According to MS1, Ba2Cu2MnO2Se2 [I4/mmm, tetragonal] has a calculated band gap of 0.00 eV.

At the PBEsol+D3(BJ) level, Na9PTe3 [Pm-3m] shows a Voigt–Reuss–Hill shear modulus of 14.82 GPa, an isotropic Young's modulus in the Voigt–Reuss–Hill (VRH) scheme of 37.56 GPa, a C11 of 39.98 GPa, a C12 of 20.34 GPa and a C44 of 19.53 GPa.

At the r2SCAN+rVV10 level, TaSn2S2Se4 [P3m1, trigonal] shows a unit-cell parameter a of 3.673 Å, a lattice parameter c of 18.46 Å, a ρ_calc of 6.145 g/cm^3 and a ⟨dNN⟩ of 2.615 Å.

At the PET-OMat-S (machine-learned potential) level, Fe2CoPt3 [Cmmm] (at 20 GPa) shows a mean atomic volume of 12.3 Å^3/atom.

According to PBEsol, VPt4Si5 [P3m1, trigonal] has a lowest optical-branch frequency at the BZ center (negative for an imaginary mode) of -29.26 cm-1.

At the r2SCAN level, Zn2Cd3Hg3Se2Te6 [P1, triclinic] shows a me* of 0.05 m_0.

At the DD-RSH-CAM level, CO2 [P4_2/mnm, tetragonal] shows a calculated band gap of 12.40 eV.

At the PBEsol level, CaMgRh2Si2 [P-3m1, trigonal] shows a mean atomic volume of 17.2 Å^3/atom.